Simulation summary

[PBEsol on r2SCAN geometries] tantalum nitride (TaN) (P6̄m2, hexagonal), vacancy-assisted palladium migration, N-site substitutional–vacancy pair, vacancy also on the N site (remark: not checked against measurements; the host rearranges differently round the pair and the lone vacancy): E_b(solute–vacancy), with E_b > 0 for attraction = 0.86 eV